Calculated properties

With Boltzmann equation in r²SCAN+rVV10, we obtain for SnGa4Sb2Te in I-4, tetragonal (temperature: 300) a Tr(κ_L)/3 at 300 K from DFT (r2SCAN) and the Boltzmann transport equation of 13.03 W/mK, a worst-direction phonon thermal conductivity k_ph at 300 K (Boltzmann transport, r2SCAN) of 12.40 W/mK, a lattice thermal conductivity anisotropy ratio κ_max/κ_min at 300 K (BTE, r2SCAN) of 1.08, a ⟨Γ/ω⟩ (phonon BTE, r2SCAN, 300 K) of 0.79 % and a proportion of κ_L due to wave-like phonon tunnelling at 300 K (Boltzmann equation, r2SCAN) of 1.16 %.
With Boltzmann equation in r²SCAN, we obtain for Ag3LiO4 in P-1, triclinic (temperature: 300) (remark: without scattering by electrons; metallic, and in good metals electrons carry most of the heat; the lattice part leaves out scattering by electrons, so may be too high) a Tr(κ_L)/3 at 300 K from DFT (r2SCAN) and the Boltzmann transport equation of 6.22 W/mK, a κ_lat along the lowest-conductivity axis (T = 300 K, r²SCAN) of 5.03 W/mK and a lattice thermal conductivity anisotropy ratio κ_max/κ_min at 300 K (BTE, r2SCAN) of 1.48.
With Boltzmann equation in r²SCAN, we obtain for Sc2SiS in R-3m (temperature: 300, grain: 20) (remark: without scattering by electrons; metallic, and in good metals electrons carry most of the heat; the lattice part leaves out scattering by electrons, so may be too high) a Tr(κ_L)/3 at 300 K from DFT (r2SCAN) and the Boltzmann transport equation of 15.81 W/mK, a worst-direction phonon thermal conductivity k_ph at 300 K (Boltzmann transport, r2SCAN) of 15.62 W/mK, a lattice thermal conductivity anisotropy ratio κ_max/κ_min at 300 K (BTE, r2SCAN) of 1.04 and a mean phonon thermal conductivity κ_ph at 300 K and 20 nm grain size calculated with the r2SCAN functional of 7.03 W/mK.
With Boltzmann equation in r²SCAN, we obtain for InZn2AgS4 in Pmn21, orthorhombic (temperature: 300) a Tr(κ_L)/3 at 300 K from DFT (r2SCAN) and the Boltzmann transport equation of 3.81 W/mK, a worst-direction phonon thermal conductivity k_ph at 300 K (Boltzmann transport, r2SCAN) of 3.50 W/mK, a lattice thermal conductivity anisotropy ratio κ_max/κ_min at 300 K (BTE, r2SCAN) of 1.16, a ⟨Γ/ω⟩ (phonon BTE, r2SCAN, 300 K) of 1.55 % and a proportion of κ_L due to wave-like phonon tunnelling at 300 K (Boltzmann equation, r2SCAN) of 2.93 %.
Calculations on SnMgCu2Te4 in I-4, tetragonal (temperature: 300) with Boltzmann equation in r²SCAN+rVV10 yield a Tr(κ_L)/3 at 300 K from DFT (r2SCAN) and the Boltzmann transport equation of 6.36 W/mK, a worst-direction phonon thermal conductivity k_ph at 300 K (Boltzmann transport, r2SCAN) of 6.30 W/mK, a lattice thermal conductivity anisotropy ratio κ_max/κ_min at 300 K (BTE, r2SCAN) of 1.01, a ⟨Γ/ω⟩ (phonon BTE, r2SCAN, 300 K) of 1.56 % and a proportion of κ_L due to wave-like phonon tunnelling at 300 K (Boltzmann equation, r2SCAN) of 1.02 %.
Calculations on Cu2MgSiSe2S2 in C2 with Boltzmann equation in r²SCAN yield a Tr(κ_L)/3 at 300 K from DFT (r2SCAN) and the Boltzmann transport equation of 4.50 W/mK, a worst-direction phonon thermal conductivity k_ph at 300 K (Boltzmann transport, r2SCAN) of 4.06 W/mK, a lattice thermal conductivity anisotropy ratio κ_max/κ_min at 300 K (BTE, r2SCAN) of 1.21, a ⟨Γ/ω⟩ (phonon BTE, r2SCAN, 300 K) of 2.85 % and a proportion of κ_L due to wave-like phonon tunnelling at 300 K (Boltzmann equation, r2SCAN) of 2.45 %.
With Boltzmann equation in r²SCAN, we obtain for Ca4Te3S in R3m (temperature: 300, grain: 20) a Tr(κ_L)/3 at 300 K from DFT (r2SCAN) and the Boltzmann transport equation of 1.89 W/mK, a worst-direction phonon thermal conductivity k_ph at 300 K (Boltzmann transport, r2SCAN) of 0.94 W/mK, a lattice thermal conductivity anisotropy ratio κ_max/κ_min at 300 K (BTE, r2SCAN) of 2.52, a ⟨Γ/ω⟩ (phonon BTE, r2SCAN, 300 K) of 2.26 %, a proportion of κ_L due to wave-like phonon tunnelling at 300 K (Boltzmann equation, r2SCAN) of 4.14 % and an average lattice thermal conductivity at 300 K for a grain size of 20 nm (BTE, r2SCAN) of 1.14 W/mK.
Calculations on BeZnO2 in Pna21, orthorhombic (temperature: 300) with Boltzmann equation in r²SCAN yield a Tr(κ_L)/3 at 300 K from DFT (r2SCAN) and the Boltzmann transport equation of 22.92 W/mK, a κ_lat along the lowest-conductivity axis (T = 300 K, r²SCAN) of 20.82 W/mK, a lattice thermal conductivity anisotropy ratio κ_max/κ_min at 300 K (BTE, r2SCAN) of 1.16, a ⟨Γ/ω⟩ (phonon BTE, r2SCAN, 300 K) of 0.91 % and a proportion of κ_L due to wave-like phonon tunnelling at 300 K (Boltzmann equation, r2SCAN) of 1.61 %.
Calculations on Cd5SeS4 in Cmc21, orthorhombic (temperature: 300) with Boltzmann equation in r²SCAN yield a Tr(κ_L)/3 at 300 K from DFT (r2SCAN) and the Boltzmann transport equation of 6.79 W/mK, a worst-direction phonon thermal conductivity k_ph at 300 K (Boltzmann transport, r2SCAN) of 6.13 W/mK, a lattice thermal conductivity anisotropy ratio κ_max/κ_min at 300 K (BTE, r2SCAN) of 1.30 and a mean phonon Γ/ω (r2SCAN, 300 K) of 1.4 %.
Calculations on CdMg5O6 in P-3m1, trigonal (temperature: 300) with Boltzmann equation in r²SCAN yield a Tr(κ_L)/3 at 300 K from DFT (r2SCAN) and the Boltzmann transport equation of 13.58 W/mK, a κ_lat along the lowest-conductivity axis (T = 300 K, r²SCAN) of 6.87 W/mK, a ratio of the largest to the smallest principal lattice thermal conductivity at 300 K calculated with r2SCAN of 2.46, a mean phonon Γ/ω (r2SCAN, 300 K) of 1.2 % and a proportion of κ_L due to wave-like phonon tunnelling at 300 K (Boltzmann equation, r2SCAN) of 5.13 %.
With Boltzmann equation in r²SCAN+rVV10, we obtain for wurtzite InP in P63mc (temperature: 300, grain: 2) a Tr(κ_L)/3 at 300 K from DFT (r2SCAN) and the Boltzmann transport equation of 58.25 W/mK, a worst-direction phonon thermal conductivity k_ph at 300 K (Boltzmann transport, r2SCAN) of 57.46 W/mK, a lattice thermal conductivity anisotropy ratio κ_max/κ_min at 300 K (BTE, r2SCAN) of 1.04, a ⟨Γ/ω⟩ (phonon BTE, r2SCAN, 300 K) of 0.26 %, a proportion of κ_L due to wave-like phonon tunnelling at 300 K (Boltzmann equation, r2SCAN) of 0.08 % and an average lattice thermal conductivity at 300 K for a grain size of 2 nm (BTE, r2SCAN) of 0.863 W/mK. As measured, InP (zincblende, F-43m) has a thermal conductivity of 68 W/(m K) (298 K).
With Boltzmann equation in r²SCAN+rVV10, we obtain for SiTe in R3m (temperature: 300) (remark: without scattering by electrons) a Tr(κ_L)/3 at 300 K from DFT (r2SCAN) and the Boltzmann transport equation of 6.70 W/mK, a worst-direction phonon thermal conductivity k_ph at 300 K (Boltzmann transport, r2SCAN) of 5.42 W/mK and a lattice thermal conductivity anisotropy ratio κ_max/κ_min at 300 K (BTE, r2SCAN) of 1.35.